Simulation summary

compound	space group	functional	electron effective mass [m0]
Al4Te2SeS	P31m	PBE+D3(BJ)	0.54
chalcopyrite GaAgSe2	-	DFT (r2SCAN)	0.09